Simulation summary

Task: estimate the LC-ωPBE-D3(BJ)/SMD//B3LYP-D4 result for the reaction of CH3C(O)OOH with SiHF(GeH3)2 in water to give CH3COOH and SiHF(GeH3)(OGeH3) (undissociated molecules at 1 mol/L in pure water, no explicit solvent) (remark: checked against only a few measurements).
Answer: Gibbs free energy of reaction at 25 °C -454.9 kJ/mol